DFT results

r2SCAN gives La$_{2}$NiPdP$_{2}$ in P$\bar{6}$m2, no. 187 an imaginary part of the interband dielectric function at 3 eV of 9.6 and an imaginary part of the interband dielectric function at 5 eV of 7.3.

r2SCAN gives BaMg2InSi in I4mm an imaginary part of the interband dielectric function at 3 eV of 13 and an imaginary part of the interband dielectric function at 5 eV of 5.2.

r2SCAN gives SrMg$_{9}$Al$_{3}$ in C2/m, no. 12 an imaginary part of the interband dielectric function at 3 eV of 6.3 and an imaginary part of the interband dielectric function at 5 eV of 1.5.

r2SCAN predicts that ScNi in Cmcm has an imaginary part of the interband dielectric function at 3 eV of 15 and an imaginary part of the interband dielectric function at 5 eV of 7.7.

r²SCAN+rVV10 gives Ba$_{2}$LaAl$_{2}$Sb$_{4}$ in C2/m, no. 12 an imaginary part of the interband dielectric function at 0.5 eV of 8.8, an imaginary part of the interband dielectric function at 0.75 eV of 7.3, an imaginary part of the interband dielectric function at 1 eV of 4.8, an imaginary part of the interband dielectric function at 1.25 eV of 5.0, an imaginary part of the interband dielectric function at 1.5 eV of 6.5 and an imaginary part of the interband dielectric function at 2 eV of 9.6.

r²SCAN+U gives Sr$_{2}$NiFeO$_{6}$ in Fm$\bar{3}$m, no. 225 an imaginary part of the interband dielectric function at 3 eV of 8.9 and an imaginary part of the interband dielectric function at 5 eV of 1.0.

r2SCAN predicts that HfRhPdZn in F-43m has an imaginary part of the interband dielectric function at 3 eV of 13 and an imaginary part of the interband dielectric function at 5 eV of 12.

r2SCAN predicts that Sr$_{2}$Ni$_{3}$AuSb$_{4}$ in P$\bar{4}$m2, no. 115 has an imaginary part of the interband dielectric function at 0.5 eV of 60, an imaginary part of the interband dielectric function at 0.75 eV of 41, an imaginary part of the interband dielectric function at 1 eV of 26, an imaginary part of the interband dielectric function at 1.25 eV of 18, an imaginary part of the interband dielectric function at 1.5 eV of 13 and an imaginary part of the interband dielectric function at 2 eV of 8.5.

r2SCAN gives ZrNb5Mo6 in Immm an imaginary part of the interband dielectric function at 0.5 eV of 69, an imaginary part of the interband dielectric function at 0.75 eV of 40, an imaginary part of the interband dielectric function at 1 eV of 31, an imaginary part of the interband dielectric function at 1.25 eV of 29, an imaginary part of the interband dielectric function at 1.5 eV of 19 and an imaginary part of the interband dielectric function at 2 eV of 20.

r2SCAN gives Ca$_{2}$Pt$_{4}$InSi$_{3}$ in P$\bar{4}$m2, no. 115 an imaginary part of the interband dielectric function at 0.5 eV of 83, an imaginary part of the interband dielectric function at 0.75 eV of 60, an imaginary part of the interband dielectric function at 1 eV of 44, an imaginary part of the interband dielectric function at 1.25 eV of 25, an imaginary part of the interband dielectric function at 1.5 eV of 17 and an imaginary part of the interband dielectric function at 2 eV of 13.

r2SCAN predicts that MnFe2AuN in P4/mmm has an imaginary part of the interband dielectric function at 0.5 eV of 47, an imaginary part of the interband dielectric function at 0.75 eV of 24, an imaginary part of the interband dielectric function at 1 eV of 21, an imaginary part of the interband dielectric function at 1.25 eV of 23, an imaginary part of the interband dielectric function at 1.5 eV of 20 and an imaginary part of the interband dielectric function at 2 eV of 18.

r2SCAN gives Sr$_{2}$CaGa$_{2}$ in R$\bar{3}$m, no. 166 an imaginary part of the interband dielectric function at 3 eV of 11 and an imaginary part of the interband dielectric function at 5 eV of 4.3.